DFT results

wurtzite GaN (space group P63mc), Fe on Ga's site next to a vacancy of Ga, charge -2, spin 3, about C1 symmetry, nucleus: Ga with 4 N at 1.92 to 1.96 Å, 5.54 Å from the atom with the most spin by PBEsol on HSE06 geometries (remark: not a gapped ground state in this method) -> nuclear quadrupole coupling constant (NQCC) of gallium-69 13.3 MHz, spin density integrated over the atom's Voronoi cell -0.003 electrons